Computed values

compound; space group; measured; theory; remark; result
NbW9; P-1, triclinic; -; r2SCAN; -; formation energy -0.03 eV/atom
Ca2SiO4(010) (Pnma)/GaN(11-20) (P63mc) heterojunction; -; -; r²SCAN+rVV10 with HSE06 band edges; -; "valence offset (film less substrate) -0.995 eV; conduction offset (film less substrate) 1.74 eV"
MgO2H2(0001) (P-3m1)/B6O(0001) (R-3m) heterojunction; -; -; r²SCAN+rVV10 with HSE06 band edges; -; "valence offset (film less substrate) 1.17 eV; conduction offset (film less substrate) 4.91 eV"
B4C; P-1; B4C (R-3m): band gap = 2.09 eV (optical measurements); HSE06; -; calculated least direct gap 3.80 eV
Au3Ta on amorphous ZrO2; -; -; r²SCAN with HSE06 band edges; "a learned potential made the glass; doubtful"; hole barrier 3.46 eV
Hf3AlN(001) (Cmcm)/KH(100) (Fm-3m); -; -; r²SCAN+rVV10; this method failed a lab check: work of separation; work of separation 0.785 J/m²
IrO2(110) (P42/mnm)/Li2Te(110) (Fm-3m); -; -; r²SCAN+rVV10; -; "shortest distance across 1.91 Å; interface dipole 1.03 eV"
KI(100) (Fm-3m)/ScTaO4(010) (P2/c) heterojunction; -; -; r²SCAN+rVV10 with HSE06 band edges; -; "valence offset (film less substrate) 1.46 eV; conduction offset (film less substrate) 0.381 eV"